DFT results

When a ferroelectric Pca2_1 Hf0.5Zr0.5O2(001) film sandwiched between Mo(110) electrodes under short-circuit conditions (10 cation planes thick, ordered alloy, bcc Mo strained to fit the film, abrupt single-domain model, polarization counted from cubic fluorite) is calculated with r2SCAN+rVV10 (remark: not checked against measurements), the E⊥ in the film (normal to the film plane, negative if opposing P) is -0.9 MV/cm.
We ran DFT-r2SCAN on an O atom (bonded to 1 In and 3 Zn; 3.79 Å from the defect) at an O vacancy (charge 0; the missing O was bonded to 1 In and 2 Zn; nearest metals In at 1.8 Å, Zn at 1.8 Å, Zn at 2.2 Å, Zn at 2.8 Å and In at 3.4 Å) in a-InGaZnO (In:Ga:Zn = 1:1:2) (remark: such values missed their lab check; a learned potential made the glass) and found that its ¹⁷O NMR quadrupolar coupling parameter C_Q is -2.92 MHz and its η (EFG) is 0.47.
We ran r2SCAN+rVV10 on partially Cl-substituted Si(100)-(2×1):H (one H per dimer atom, 0.8 H nm⁻² exchanged for Cl) (1.18 nm² cell) and found that its Q_Bader (mean) of added Cl bound to 1 Si is -0.78 e and its ⟨d(Cl–Si)⟩ for added Cl bonded to 1 Si is 2.084 Å.
When the complexation reaction [Ru(H2O)6]³⁺ + C3H2O4²⁻ = [Ru(C3H2O4)(H2O)4]⁺ + 2 H2O in water (ligand, in any protonation state: malonate) is calculated with ωB97M-V/C-PCM//B3LYP-D4 with no outer waters (remark: the same calculation in ωB97M-V/SMD missed its lab check), the log K for binding at 25 °C is 41.6.
We ran ωB97M(2)//PBE0-D3(BJ) on the gas-phase reaction BiCl2(NHtBu) → BiCl2 + NHtBu (remark: not checked against measurements) and found that its bond dissociation enthalpy (BDE) at 298 K is 227.5 kJ mol⁻¹.
When an O atom (bonded to 2 Ga and 2 Zn; 3.72 Å from the defect) at interstitial H (charge -1; as a hydroxyl; nearest metals Ga at 2.4 Å, Ga at 2.5 Å, Zn at 2.5 Å, Zn at 3.2 Å and In at 3.4 Å) in underdense amorphous InGaZnO4 of density 4.75 g/cm³ is calculated with HSE06 on r2SCAN geometries (remark: such values missed their lab check; a learned potential made the glass; metals trap two of the electrons, and in HSE06 such forms are almost never as stable as charge +1; includes a lasting rearrangement of the glass; the sign means little, as η is near 1), the ¹⁷O NMR quadrupolar coupling parameter C_Q is -2.27 MHz.
When monoclinic ZrO2, space group P21/c, with Ti substituted on 3.12% of the cation sublattice (stress-free, one quasi-random Zr31TiO64 cell) is calculated with DFT-PBEsol (remark: not checked against measurements), the ΔE vs. Pca2_1 is -54.2 meV per formula unit.
When the band of the O-H stretch of OH bonded to Si (2 modes per cell) at the reacting site before the step O-H* + SiMe3(NMe2) → O-SiMe2(NMe2)* + CH4 on amorphous SiO2 with a surface OH density of 4.1 nm⁻² (1.5 nm² cell) is calculated with DFT-PBEsol (remark: not checked against measurements; one small patch, and a learned potential made the glass), the IR intensity per cell with the field normal to the surface is 67 km/mol.
When a fluorine dopant on a nitrogen site in GaN (gallium nitride) (charge +1, spin 1/2, about Cs symmetry, nucleus: Ga with 3 N at 1.95 Å, with the most spin) is calculated with DFT-HSE06 (remark: this charge is never the stable one; the isotropic part lacks core polarization), the Fermi contact term for ⁶⁹Ga is 1783 MHz and the Ga-69 dipolar hyperfine constant A_dip (A∥ = A_iso + 2A_dip) is 84.8 MHz.
When the gas-phase reaction Pd(allyl)(hfac) → Pd(allyl) + hfac (hfac: hexafluoroacetylacetonato) is calculated with a collision-limit estimate on CCSD(T)//PBE0-D3(BJ) (remark: not checked against measurements), the log10 of the upper limit to the high-pressure-limit rate constant (s⁻¹) at 200 °C is -27.0, the log10 of the upper limit to the high-pressure-limit rate constant (s⁻¹) at 300 °C is -18.5 and the log10 of the upper limit to the high-pressure-limit rate constant (s⁻¹) at 400 °C is -12.5.
When perovskite SrTiO3 with 1 Y for Ti and 1 interstitial H in 4 formula units (lowest arrangement found, stress-free, space group P1, pseudocubic axes a ≤ b ≤ c, single domain at 0 K and fixed strain) is calculated with DFT (LDA) (remark: the same calculation in r2SCAN+rVV10 missed its lab check; the cell is polar, so this may be a frozen ferroelectric's response; omits the quantum motion that keeps real SrTiO3 non-polar), the directionally averaged static relative permittivity εr is 64.7, the zero-frequency relative permittivity along a is 73.4, the static permittivity εb is 97.3 and the static relative permittivity along the c axis is 23.4.
We ran r2SCAN on HSE06 geometries on the fluorine–fluorine complex (F_O–F_O) in m-hafnium oxide (charge -1, spin 1/2, on the O site with 3 Hf at a mean 2.08 Å and the O site with 3 Hf at a mean 2.08 Å, about C1 symmetry, nucleus: O with 4 Hf at 2.13 to 2.19 Å, 2.18 Å from the atom with the most spin) and found that its spin-up minus spin-down electron count in the atom's Voronoi cell is 0.085 electrons.
When B2 rhodium aluminide (r2SCAN structure) is calculated with HSE06 + Boltzmann transport with a constant relaxation time (remark: the same calculation in r2SCAN missed its lab check on Hall coefficients for a constant mean free path; the mean Hall coefficient's sign depends on the scattering that is assumed), the ordinary RH at 295 K (low-field limit, negative if electron-like) is 0.923 ×10⁻¹⁰ m³/C.
We ran rev-vdW-DF2 on In-substitutional Sb in freestanding ML InSe and found that its charge state with the lowest formation energy at midgap EF is 0.00 e.
We ran HSE06 (relaxed in HSE06) + transition-state theory with r2SCAN prefactors on an O vacancy holding one H in amorphous In-Ga oxide (In:Ga = 1:1) (mean over sites) (remark: a learned potential made the glass; not checked against measurements; in r2SCAN it would probably ionise first at some sites) and found that its log10 hopping rate [s⁻¹], easiest (lowest-Ea) H hop among metals, charge +1, 100 °C is -7.8, its log10 hopping rate [s⁻¹], easiest (lowest-Ea) H hop among metals, charge +1, 250 °C is -1.7 and its log10 hopping rate [s⁻¹], easiest (lowest-Ea) H hop among metals, charge +1, 400 °C is 1.1.
When an isolated pair of neutral Li and S atoms (lowest electronic state found, relative to the separate atoms) is calculated with scalar-relativistic LDA (remark: not checked against measurements), the E_int at R = 0.6 Å is 90.49 eV, the E_int at R = 0.7 Å is 54.35 eV, the E_int at R = 0.8 Å is 34.70 eV, the E_int at R = 0.9 Å is 23.33 eV, the E_int at R = 1 Å is 15.88 eV and the E_int at R = 1.1 Å is 10.32 eV.